monoclinic hafnium(IV) oxide, Si atom occupying a Hf lattice site paired with a W atom occupying a Hf lattice site (SiHf–WHf), charge state +2
functional: DFT-r2SCAN
Bader atomic charge at a single Hf site (distance to defect centre: 3.0 Å): 2.68 e
Bader atomic charge at a single O site (distance to defect centre: 3.1 Å): -1.19 e
Bader atomic charge at a single O site (distance to defect centre: 3.3 Å): -1.29 e
Bader atomic charge at a single O site (distance to defect centre: 3.5 Å): -1.47 e
Bader atomic charge at a single O site (distance to defect centre: 3.6 Å): -1.24 e
Bader atomic charge at a single O site (distance to defect centre: 3.7 Å): -1.19 e